At the DFT-LDA level, In3B5N5As3 (P3m1, no. 156) shows a calculated bandgap energy of 0.00 eV.
According to HSE06 hybrid DFT, Ga4BP5 (R3m, no. 160) has a calculated bandgap energy of 1.42 eV.